Computed values

CdZn2AsI3 (Pm); HSE; computed direct band gap: 2.33 eV; computed band gap with SOC: 2.21 eV; computed smallest same-k valence-to-conduction gap with SOC: 2.21 eV
Sr₂Fe₂OS₂F₂ (I4/mmm); GW (G0W0@r2SCAN); computed direct band gap: 1.42 eV; computed band gap with SOC: 1.41 eV; quasiparticle renormalization factor Z at the VBM: 0.62; quasiparticle renormalization factor Z at the CBM: 0.66
Ca(OH)At (C2/m); HSE; computed direct band gap: 3.65 eV; computed band gap with SOC: 2.85 eV; computed smallest same-k valence-to-conduction gap with SOC: 2.97 eV
Rb2PbTe3O12 (R-3m); HSE; computed direct band gap: 2.36 eV; computed band gap with SOC: 2.35 eV; computed smallest same-k valence-to-conduction gap with SOC: 2.37 eV
LiCrGeTe₃ (P2₁/m); HSE; computed direct band gap: 0.96 eV; computed band gap with SOC: 0.61 eV
Na3Ce2AcS6 (C2/m); HSE; computed direct band gap: 3.06 eV
Zn(H2PO2)2 (Pmma); GW (G0W0@r2SCAN); computed direct band gap: 7.67 eV; quasiparticle renormalization factor Z at the VBM: 0.80; quasiparticle renormalization factor Z at the CBM: 0.86; computed band gap with SOC: 7.38 eV; computed smallest same-k valence-to-conduction gap with SOC: 7.67 eV
CsV2S3 (Cmcm); HSE; computed direct band gap: 0.69 eV
Magnéli phase V₅O₉ (P-1); HSE; computed direct band gap: 1.00 eV [expt.: band gap = 0.2 eV]
KGe₃TaO₉ (P-6c2); HSE; computed direct band gap: 5.70 eV; computed band gap with SOC: 5.56 eV; computed smallest same-k valence-to-conduction gap with SOC: 5.69 eV
Cs₃CeSc₂Te₆ (C2/m); HSE; computed direct band gap: 1.90 eV
CsTlSiSe₂S (C2/m); r2SCAN+rVV10; computed direct band gap: 2.81 eV; computed band gap with SOC: 2.55 eV
tungstia (Im-3); HSE; computed direct band gap: 2.07 eV; computed band gap with SOC: 1.89 eV; computed smallest same-k valence-to-conduction gap with SOC: 1.89 eV [expt.: WO3 (P21/c): smallest direct gap = 3.5 eV (direct optical gap, photoelectrochemical), band gap = 2.75 eV (crystalline)]
orthorhombic KCdF3 (Pnma); HSE; computed direct band gap: 5.42 eV; computed band gap with SOC: 5.41 eV
Rb₂AlBr₅ (I4mm); HSE; computed direct band gap: 4.43 eV; computed band gap with SOC: 4.39 eV
BaPtF (R-3m); r²SCAN; computed direct band gap: 1.27 eV; computed band gap with SOC: 0.49 eV